Computed values

Compound  Space group  Case  Functional  Result
AgCu$_{2}$Ni  P4/mmm, no. 123  iron dopant on a nickel site (Fe$_{Ni}$), 1/8 substitution  r2SCAN+rVV10  near-Fermi-level density of states (DOS, window half-width ≈ 0.4 eV) 0.561 states/eV per atom; DOS spin polarization near E$_{F}$ -26.15 %; total spin moment m$_{s}$ of the cell 4.446 μB; maximum local spin moment 3.240 μB
Mo2CoNiSi2  R3m  Sn substituting for Si (4-fold site), 1 in 8  GGA-PBEsol  near-Fermi-level density of states (DOS, window half-width ≈ 0.4 eV) 0.946 states/eV per atom
As$_{2}$LaRhRu  I$\bar{4}$m2, no. 119  neutral vacant rhodium site (Va$_{Rh}$), 25-atom simulation cell  r2SCAN+D3(BJ)  near-Fermi-level density of states (DOS, window half-width ≈ 0.4 eV) 0.504 states/eV per atom
A15 IrNb$_{3}$  -  nickel dopant on an iridium site (Ni$_{Ir}$), 1/8 substitution  r2SCAN+rVV10  near-Fermi-level density of states (DOS, window half-width ≈ 0.4 eV) 0.734 states/eV per atom
CN$_{4}$Sc$_{5}$  I4/m, no. 87  -  GGA-PBEsol  near-Fermi-level density of states (DOS, window half-width ≈ 0.4 eV) 0.291 states/eV per atom
Co$_{2}$MnSn  Fm$\bar{3}$m, no. 225  germanium dopant on a cobalt site (Ge$_{Co}$), 1/16 substitution  GGA-PBEsol  near-Fermi-level density of states (DOS, window half-width ≈ 0.4 eV) 0.449 states/eV per atom; DOS spin polarization near E$_{F}$ 27.41 %; total spin moment m$_{s}$ of the cell 40.95 μB; maximum local spin moment 3.240 μB
Zr4C2SbS  P-6m2  -  HISS  near-Fermi-level density of states (DOS, window half-width ≈ 0.4 eV) 0.297 states/eV per atom
Al$_{16}$Ni$_{15}$Rh  Fm$\bar{3}$m, no. 225  -  HSE  near-Fermi-level density of states (DOS, window half-width ≈ 0.4 eV) 0.285 states/eV per atom
Ir3Cu  C2/m  neutral Cu vacancy, 36-atom cell  HSE  near-Fermi-level density of states (DOS, window half-width ≈ 0.4 eV) 0.570 states/eV per atom
AlC$_{3}$HfTi$_{5}$  R3m, no. 160  neutral native titanium interstitial (Ti$_{i}$), 40-atom simulation cell  r2SCAN+SOC  near-Fermi-level density of states (DOS, window half-width ≈ 0.4 eV) 0.501 states/eV per atom
Ag$_{2}$CaGa$_{2}$  I4/mmm, no. 139  cadmium dopant on a gallium site (Cd$_{Ga}$), 1/18 substitution  HSE  near-Fermi-level density of states (DOS, window half-width ≈ 0.4 eV) 0.419 states/eV per atom
P$_{3}$Pd$_{6}$Y$_{2}$  P31m, no. 157  arsenic dopant on a phosphorus site (As$_{P}$), 1/9 substitution  r2SCAN-L  near-Fermi-level density of states (DOS, window half-width ≈ 0.4 eV) 0.446 states/eV per atom